DFT results

The reaction TiCl2* + 2 F* → Ti vacancy + TiF2Cl2(g) at a top Ti atom (originally bonded to 4 O and 2 F) on anatase TiO2(101) fluorinated to 10.3 F per nm² (A = 1.16 nm² per surface cell) was studied in RPBE//r2SCAN+rVV10 (remark: not checked against measurements; a state may be metastable), where its energy to desorb the etch product equals 0.80 eV.
The reaction Cu(hfac)* + Cl* → Cu vacancy + CuCl(hfac)(g) at a top Cu atom (originally bonded to 4 Cl) on CuCl2(001) (A = 1.67 nm² per surface cell) was studied in HSE06-D3(BJ)//r2SCAN+rVV10 (remark: not checked against measurements; a lower magnetic state may exist; its electronic state is in doubt), where its energy to desorb the etch product equals 1.71 eV.
The reaction Hf(PMe3)* + 4 F* → Hf vacancy + HfF4(PMe3)(g) at a top Hf atom (originally bonded to already come out onto the surface, 6.3 Å from its site, and has 6 F) on HfO2(-111) (monoclinic, fluorinated surface, 18.3 F/nm²) (surface: rebuilt, cell area: 1.31 nm²) was studied in r2SCAN+rVV10 (remark: not checked against measurements; a state may be metastable; the surface has many rebuilt forms, and lower ones may exist; the surface is metastable, as it has a lower form), where its energy to desorb the etch product equals 3.65 eV.
Within RPBE//r2SCAN+rVV10, the reaction Zn(NMe2)* + Cl* → Zn vacancy + ZnCl(NMe2)(g) at a top Zn atom (originally bonded to 4 Cl) on delta-ZnCl2 (100) (A = 1.82 nm² per surface cell) (remark: not checked against measurements) is found to have an energy to desorb the etch product of 1.43 eV.
The reaction Zn(THF)* + 2 F* → Zn vacancy + ZnF2(THF)(g) at a top Zn atom (originally bonded to 4 F and 1 O) on fluorinated wz-ZnO(10-10), 11.9 F nm⁻² (A = 1.34 nm² per surface cell) was studied in ωB97M-V//r2SCAN+rVV10 (remark: not checked against measurements; the surface is metastable, as it has a lower form), where its energy to desorb the etch product equals 2.90 eV.
The reaction Al(hfac)3* → Al vacancy + Al(hfac)3(g) at a top Al atom (originally bonded to 3 F and 3 O) on fluorinated α-Al2O3 (0001) surface with an F coverage of 10.2 nm⁻² (surface: rebuilt, cell area: 1.37 nm²) was studied in rev-vdW-DF2//r2SCAN+rVV10 (remark: not checked against measurements; a state may be metastable; crowded by its periodic images; the starting site has a lower form; the surface has many rebuilt forms, and lower ones may exist), where its energy to desorb the etch product equals 2.81 eV.
Within ωB97M-V//r2SCAN+rVV10, the reaction Y(acac)3* → Y vacancy + Y(acac)3(g) at a top Y atom (originally bonded to 3 O and 3 F) on fluorinated bixbyite Y2O3(111), with 3.1 F per nm² (1.94 nm² cell) (remark: not checked against measurements; a state may be metastable) is found to have an energy to desorb the etch product of 6.60 eV.
Within RPBE//r2SCAN+rVV10, the reaction Ni(tfac)2* → Ni vacancy + Ni(tfac)2(g) (tfac = trifluoroacetylacetonate) at a top Ni atom (originally bonded to 5 Cl) on NiCl2(10-14) (1.44 nm² cell) (remark: not checked against measurements; another spin state is close in energy) is found to have an energy to desorb the etch product of -0.85 eV.
The reaction Mn(py)2* + 2 Cl* → Mn vacancy + MnCl2(py)2(g) (py = pyridine) at a top Mn atom (originally bonded to 5 Cl) on MnCl2(10-14) (A = 1.58 nm² per surface cell) was studied in ωB97M-V//r2SCAN+rVV10 (remark: not checked against measurements; a state may be metastable), where its energy to desorb the etch product equals 2.45 eV.
The reaction Zr(CH3)2* + 2 F* → ZrF2(CH3)2(g) at the added Zr atom (originally bonded to 6 F) on β-ZrF4(100) with one extra ZrF4 unit (A = 1.54 nm² per surface cell) was studied in rev-vdW-DF2//r2SCAN+rVV10 (remark: not checked against measurements), where its energy to desorb the etch product equals 1.24 eV.
The reaction Y(NH3)* + 3 F* → Y vacancy + YF3(NH3)(g) at a top Y atom (originally bonded to 8 F) on YF3(010) (1.66 nm² cell) was studied in rev-vdW-DF2//r2SCAN+rVV10 (remark: not checked against measurements), where its energy to desorb the etch product equals 5.32 eV.
The reaction Al(NMe2)3* → Al vacancy + Al(NMe2)3(g) at a top Al atom (originally bonded to 5 F) on α-AlF3(01-12) at the pentacoordinated surface site (A = 1.92 nm² per surface cell) was studied in r2SCAN+rVV10 (remark: not checked against measurements; a state may be metastable), where its energy to desorb the etch product equals 4.47 eV.
Within HSE06-D3(BJ)//r2SCAN+rVV10, the reaction Al(hfac)3* → Al vacancy + Al(hfac)3(g) at a top Al atom (originally bonded to 4 F and 2 O) on non-crystalline AlOF (surface: rebuilt, cell area: 1.39 nm²) (remark: not checked against measurements; a state may be metastable; crowded by its periodic images; one site of one small amorphous model) is found to have an energy to desorb the etch product of 2.16 eV.
Within ωB97M-V//r2SCAN+rVV10, the reaction HfBr* + 3 F* → Hf vacancy + HfF3Br(g) at a top Hf atom (originally bonded to 6 F) on amorphous HfF4 (1.39 nm² cell) (remark: not checked against measurements; one site of one small amorphous model) is found to have an energy to desorb the etch product of 3.06 eV.
Within RPBE//r2SCAN+rVV10, the reaction Cd(CH3COO)* + F* → Cd vacancy + CdF(CH3COO)(g) at a top Cd atom (originally bonded to 7 F) on CdF2(111) (A = 1.50 nm² per surface cell) (remark: not checked against measurements) is found to have an energy to desorb the etch product of 2.02 eV.
Within RPBE//r2SCAN+rVV10, the reaction Zr(acac)* + 3 F* → ZrF3(acac)(g) at the added Zr atom (originally bonded to 6 F) on β-ZrF4(100) with one extra ZrF4 unit (A = 1.54 nm² per surface cell) (remark: not checked against measurements) is found to have an energy to desorb the etch product of 0.00 eV.
The reaction Zn(NMe2)2* → Zn vacancy + Zn(NMe2)2(g) at a top Zn atom (originally bonded to 5 F) on ZnF2(110) (1.65 nm² cell) was studied in rev-vdW-DF2//r2SCAN+rVV10 (remark: not checked against measurements; a state may be metastable), where its energy to desorb the etch product equals 2.69 eV.
The reaction LaH2* + F* → La vacancy + LaH2F(g) at a top La atom (originally bonded to 9 F) on LaF3(0001) (1.33 nm² cell) was studied in ωB97M-V//r2SCAN+rVV10 (remark: not checked against measurements), where its energy to desorb the etch product equals 6.72 eV.
Within r2SCAN+rVV10, the reaction In(CO)2* + 3 F* → In vacancy + InF3(CO)2(g) at a top In atom (originally bonded to 6 F) on InF3(01-12) (1.17 nm² cell) (remark: not checked against measurements; a state may be metastable) is found to have an energy to desorb the etch product of 3.55 eV.
The reaction Zr(acac)3* + F* → Zr vacancy + ZrF(acac)3(g) at a top Zr atom (originally bonded to already come out onto the surface, 6.4 Å from its site, and has 6 F) on ZrO2(-111) (monoclinic, fluorinated surface, 18.0 F/nm²) (surface: rebuilt, cell area: 1.33 nm²) was studied in ωB97M-V//r2SCAN+rVV10 (remark: not checked against measurements; includes a rearrangement of the surface; the surface has many rebuilt forms, and lower ones may exist; the surface is metastable, as it has a lower form), where its energy to desorb the etch product equals 4.11 eV.
The reaction GaCl3(TMEDA)* + 3 H* (on O) → Ga vacancy holding 3 H + GaCl3(TMEDA)(g) (TMEDA = tetramethylethylenediamine) at a top Ga atom (originally bonded to 3 O) on bare (010) surface of β-Ga2O3 (A = 1.37 nm² per surface cell) was studied in ωB97M-V//r2SCAN+rVV10 (remark: not checked against measurements; a state may be metastable; the surface is metastable, as it has a lower form), where its energy to desorb the etch product equals 3.00 eV.
Within r2SCAN+rVV10, the reaction Mo(HCOO)* → Mo(HCOO)(g) at the added Mo atom (originally bonded to 4 Mo) on Mo(110) with an adatom (1.75 nm² cell) (remark: not checked against measurements) is found to have an energy to desorb the etch product of 6.40 eV.
The reaction Ga(NMe2)* + 2 F* → Ga vacancy + GaF2(NMe2)(g) at a top Ga atom (originally bonded to 5 F) on GaF3(01-12) at its fivefold site (2.01 nm² cell) was studied in r2SCAN+rVV10 (remark: not checked against measurements; a state may be metastable; a structure isn't fully relaxed; its electronic state is in doubt), where its energy to desorb the etch product equals 3.51 eV.
The reaction HfBr2* + 2 F* → Hf vacancy + HfF2Br2(g) at a top Hf atom (originally bonded to 6 F) on non-crystalline HfOF2 (A = 1.39 nm² per surface cell) was studied in rev-vdW-DF2//r2SCAN+rVV10 (remark: not checked against measurements; one site of one small amorphous model), where its energy to desorb the etch product equals 2.17 eV.